Calculated properties

Q: What does r2SCAN+rVV10 give for the (0 1 0) facet of ordered Bi₂Te₂.₅S₀.₅ in Cm?
A: The surface energy is 0.6 J/m².